DFT results

crystal	space group	case	theory	remark	result	expt.
InGaZnO4	R3m	(11-20) surface, 8.3 Å film	vdW-DF	-	calculated energy gap 1.58 eV	bulk InGaZnO4 (R-3m): band gap = 3.5 eV (single crystal)
ZrCo₂Si₂(100)	I4/mmm, no. 139	d_slab = 5.6 Å	vdW-DF-cx	doubtful: it includes the strain energy of another functional's geometry	specific surface energy 3.07 J m⁻²	-
GeSiCSn	R3m, no. 160	-	PBE	-	mean atomic volume 19.0 Å^3/atom	-
trimanganese tetraoxide	I4₁/amd, no. 141	neutral vacancy on the Mn sublattice (site 2 of 2), calculated in a cell of 28 atoms	PBEsol	doubtful: the moment doesn't fit the electron count, so bands are partly filled on this k-mesh	calculated maximum gap around the Fermi energy 0.214 eV; calculated electronic gap between occupied and empty levels 0.000 eV	-